Crystal, Space group, Case, Method, Remark, Volume [Å³/atom]
PbGe2Te3, No. 8, +1% biaxial strain parallel to (001), SevenNet-0 (machine-learned potential), doubtful: it relaxed to a cell whose proportions differ from the given one's by over 8%, 31